First-principles data

1. Y3Sb2Se (Immm): SG4 formation enthalpy -1.42 eV/atom
2. cubic intermetallic MnZn$_{12}$ (Im$\bar{3}$): r²SCAN+rVV10 total magnetic moment per atom 0.26 μ_B/atom